Compound, Symmetry, Case, Functional, Remark, Result
rhombohedral lithium niobium oxide LiNbO3, R3c, "(01-12) slab, isostructural with LiNbO3, relaxed (1×1) slab 18.7 Å thick, cleaved at a 0.98 Å layer spacing to give one Li face and one O face, for O lying 1.56 Å deeper than the outermost atom of the Li face", DFT (r2SCAN), may depend on the slab's thickness, outward displacement from the ideal bulk position 0.07 Å; lateral displacement relative to the bulk-terminated position 0.05 Å; Bader effective charge Q -1.30 e; shortest O-Nb interatomic distance 1.897 Å
Ge (Fd-3m) with Bi on 0.463% of the Ge sites (2.0×10²⁰ cm⁻³), -, "periodic array of neutral dopants, at the undoped r2SCAN lattice, no spin-orbit coupling, conduction band edge taken at L", DFT (r2SCAN), not checked against measurements, ΔE of the lowest split CBM level (doped minus undoped) -0.082 eV; spectral weight carried by the lowest level arising from the conduction-band-edge splitting 23 %; energy shift on doping of the second-lowest component of the split conduction band minimum -0.014 eV; unfolded spectral weight of the second-lowest component of the split conduction band minimum 75 %